First-principles data

When Cs2ZrF6 (Fm-3m) is calculated with hybrid DFT (HSE06), the net moment is 0.00 μB/atom. When BaAgTeF (P4/nmm) is calculated with r2SCAN+rVV10, the net moment is 0.00 μB/atom. We ran r2SCAN+rVV10 on Rb3Bi2Cl9 (P321) and found that its net moment is 0.00 μB/atom. When BeAl<sub>3</sub>ZrN<sub>5</sub> (R3m) is calculated with DFT (r2SCAN), the net moment is 0.00 μB/atom. We ran DFT (r2SCAN) on ZrSbO<sub>3</sub>F<sub>3</sub> (R3) and found that its net moment is 0.00 μB/atom. When CuGaGeS4 (I-4) is calculated with DFT (r2SCAN), the net moment is 0.00 μB/atom. We ran DFT (r2SCAN) on LaCoRuAs<sub>2</sub> (Cccm) and found that its net moment is 0.00 μB/atom. When CuSi<sub>2</sub>P<sub>3</sub> (Imm2) is calculated with DFT (r2SCAN), the net moment is 0.00 μB/atom. When TlVI4 (P-1) is calculated with r2SCAN+U+rVV10 (remark: the magnetic order is undecided), the net moment is 0.33 μB/atom. We ran r2SCAN+rVV10 on Pb<sub>2</sub>CdCl<sub>6</sub> (Pmc2<sub>1</sub>) and found that its net moment is 0.00 μB/atom. When NiFeVO4 (spinel, Fd-3m) is measured, the saturation moment per atom is 0.1 μB. When NiFeVO<sub>4</sub> (Pnma) is calculated with r2SCAN+U, the net moment is 0.00 μB/atom. We ran DFT (r2SCAN) on Rb2MnVO4 (I-4) and found that its net moment is 0.50 μB/atom.